Simulation summary

compound, space group, case, method, energy of formation [eV]
Hg6S3Se2Te, "P3m1, No. 156", "neutral vacant Hg site (site 5 of 6), 36-atom supercell, referenced to the pure elements", PET-OMAD-S+D3(BJ) (machine-learned potential), 2.23